{"formula": "Ag2Al5", "sg": "I4/mmm, No. 139", "xc": "MS-B86bl", "average DOS within approximately ±0.4 eV of the Fermi level [states/eV per atom]": 0.353}
{"formula": "Ir2Rh", "sg": "P4/mmm, No. 123", "xc": "r²SCAN", "average DOS within approximately ±0.2 eV of the Fermi level [states/eV per atom]": 1.014}
{"formula": "Cs2MgI4", "sg": "I4/mmm, No. 139", "case": "(100) face, 8.7 Å thick layer", "xc": "TASK", "conduction band minimum below the vacuum level [eV]": 0.63}
{"formula": "ZrTaSi", "sg": "I4/mmm, No. 139", "case": "(001) face, 7.3 Å thick layer", "xc": "r2SCAN+SOC", "surface energy γ [J m-2]": 1.78}
{"formula": "Ba2AgSi", "sg": "R3m", "case": "(11-20) surface, 6.8 Å film", "xc": "LDA", "remark": "doubtful: it includes the strain energy of another functional's geometry", "surface energy γ [J m-2]": 0.72}
{"formula": "La2Ni4AlP3", "sg": "P-4m2", "case": "neutral Al-on-P antisite (4-fold site), 30-atom cell", "xc": "HSE06", "average DOS within approximately ±0.4 eV of the Fermi level [states/eV per atom]": 0.376}
{"formula": "Sr2Sn", "sg": "Pnma", "case": "(001) surface, 5.0 Å film", "xc": "r2SCAN+D3(BJ)", "surface energy γ [J m-2]": 0.57}
{"formula": "K2ICl", "sg": "P4/mmm, No. 123", "xc": "PET-OMAD-S (machine-learned potential)", "Hill shear modulus [GPa]": 7.36, "isotropic Young's modulus in the Voigt–Reuss–Hill (VRH) scheme [GPa]": 18.96, "ΔE_mix vs. Fm-3m KCl and Fm-3m KI [meV per atom]": 46.82, "Poisson's ratio νH in the Hill approximation": 0.288, "longitudinal wave velocity of the polycrystalline aggregate [km s⁻¹]": 3.044, "vt (polycrystal) [km s⁻¹]": 1.661}
{"formula": "Au12AgIn3", "sg": "Amm2, No. 38", "case": "neutral gold-on-indium antisite (Au_In) (site 2 of 2), vs. pure elements, 32 atoms/cell", "xc": "r²SCAN", "defect formation enthalpy ΔHf [eV]": 0.56}
{"formula": "LiSr3Ru2O9", "sg": "P-3", "case": "neutral Sr vacancy (site 1 of 2), 45-atom cell", "xc": "r2SCAN+SOC", "average DOS within approximately ±0.4 eV of the Fermi level [states/eV per atom]": 0.533}
{"formula": "SnGeBi4Te8", "sg": "P2/m, No. 10", "case": "free-standing 2D crystal, 1-layer slab", "xc": "rVV10", "cleaving energy [J m-2]": 0.42}
{"formula": "Y3Sc7", "sg": "C2/m, No. 12", "xc": "PET-MAD-S 1.6 (machine-learned potential)", "B0 [GPa]": 45}
{"formula": "Cs3BiTe3", "sg": "R3m", "xc": "PBEsol", "hole effective mass mh* harmonically averaged over directions [m₀]": 1.336}
{"formula": "Ga2PAs", "sg": "P-4m2", "case": "neutral Ga-on-As antisite, 32-atom cell", "xc": "r²SCAN", "average outward breathing displacement of the defect's nearest neighbours [Å]": 0.022, "largest displacement magnitude among host-lattice atoms [Å]": 0.052}
{"formula": "Mg4ZnSe5", "sg": "I-4m2, No. 119", "case": "(100) face, 8.3 Å thick layer", "xc": "PBEsol", "surface energy γ [J m-2]": 0.47}
{"formula": "HfAuAg", "sg": "P4/mmm, No. 123", "case": "(110) face, 9.9 Å thick layer", "xc": "r²SCAN", "vacuum work function [eV]": 4.50}